DFT results

| Crystal | Space group | Functional | Reuss bulk modulus K$_R$ at 300 K (r2SCAN) [GPa] |
|---|---|---|---|
| YAgO$_2$ | P6$_3$/mmc, hexagonal | r2SCAN, Reuss's bound at 300 K | 110.5 |
| aluminium antimonate | Cmmm, orthorhombic | r2SCAN, Reuss's bound at 300 K | 210.7 |